Compound  Space group  Method  Result  experiment
NaSnC4  P-3m1  r2SCAN+rVV10  density 3.29 g/cm^3; decomposition energy (negative if stable) 54 meV atom⁻¹; cohesive energy per atom 5.94 eV/atom; electronic DOS g(EF) 0.20 per eV per atom  -
beta-Mo2N  -  PBE  density 9.41 g/cm^3; decomposition energy (negative if stable) 8 meV atom⁻¹; cohesive energy per atom 6.23 eV/atom; electronic DOS g(EF) 0.77 per eV per atom  density = 9.3 g/cm³ (β, tetragonal)
TaIr7  P4/mmm, #123  r2SCAN  magnetic moment 0.0 μB per atom  -
ThAu2Al2  P4/nmm, #129  r2SCAN  shear modulus of elasticity 54 GPa; Young's modulus of elasticity 143 GPa  -